MgSnTe2 (magnesium tin telluride) [No. 166] was studied in r2SCAN meta-GGA, where its energy of formation equals -0.59 eV/atom.
YCd2AsO6 [R3] was studied in r2SCAN+rVV10, where its energy of formation equals -2.04 eV/atom.